First-principles data

Q: What does DFT (r2SCAN) give for ZrNbFe (Amm2)?
A: The atomic volume is 17.6 Å³ per atom.

Q: What does r2SCAN+rVV10 give for Nd$_{2}$PaRb$_{2}$S$_{6}$ (C2/m)?
A: The 300 K effective density of valence-band states N$_{V}$ is 6.3e+20 per cm³, the energy offset ΔE to the next same-spin valence band is 2.22 eV and the energy separation between the spin-up and spin-down valence-band maxima is 2.28 eV.

Task: estimate the DFT (r2SCAN) result for Mg$_{3}$Rh$_{4}$Sn$_{4}$ (Immm).
Answer: Fermi-level DOS including spin-orbit effects 0.51 per eV per atom

Q: What does r2SCAN+rVV10 give for Ca$_{2}$SbSe (C2/m)?
A: The avg. Bader charge (Ca) is 1.45 e, the avg. Bader charge (Sb) is -1.38 e and the avg. Bader charge (Se) is -1.51 e.

Q: What does DFT (r2SCAN) give for Ag$_{2}$S$_{4}$SnSr (I222)?
A: The electron effective mass m$_{e}$* along the a direction is 0.22 m_0, the b-axis electron effective mass is 0.35 m_0 and the electron effective mass along [001] is 0.48 m_0.

Task: estimate the DFT (r2SCAN) result for AlNiV (Cmcm).
Answer: interband part of Im ε(ω) at a photon energy of 3 eV 17 and interband part of Im ε(ω) at a photon energy of 5 eV 10

Task: estimate the r2SCAN+rVV10 result for ScCl4 (C2/m).
Answer: Sc 3d orbital occupancy per atom 1.5, Cl 3p orbital occupancy per atom 5.3 and occupied Cl 3p band centre relative to the VBM -2.20 eV

Task: estimate the r2SCAN+U result for AcCo$_{2}$O$_{6}$Pa (R$\bar{3}$).
Answer: m$_{h}$ (∥ ab) 3.1 m_0 and hole mass parallel to the c-axis 3.0 m_0